According to r2SCAN+U, CsFeF5 (space group No. 123) has a net magnetization of 0.00 μ_B/atom. According to r2SCAN, LuPaPt2 (space group No. 59) has a net magnetization of 0.00 μ_B/atom. At the r2SCAN level, copper gallium telluride (CuGaTe2) (space group No. 33) shows a density of 5.90 g/cm³, a signed distance to the hull of all other phases (positive above) of 10 meV per atom and an atomisation energy per atom of 3.15 eV per atom. Experimentally, CuGaTe2 (I-42d) has a cohesive energy of 3.239 eV per atom (heat of atomization). Experimentally, CuGaTe2 (chalcopyrite, I-42d) has a density of 5.99 g/cm³. According to PBE, cobalt phosphosulfide (CoPS) (space group No. 31) has a formation energy per atom of -0.58 eV per atom.